DFT results

Within SevenNet-0+D3(BJ) (machine-learned potential), a two-dimensional structure of rhenium ditelluride [P-1, No. 2] (2-layer) is found to have a cleaving energy of 0.62 J m⁻². Within r2SCAN, the (10-10) surface of CoAg [P-3m1] (9.3 Å film) is found to have an electronic DOS in a window of about ±0.2 eV centered on the Fermi energy of 0.651 states/eV per atom, a degree of spin polarisation around E_F of -59.79 % and a maximum local spin moment of 2.100 Bohr magnetons.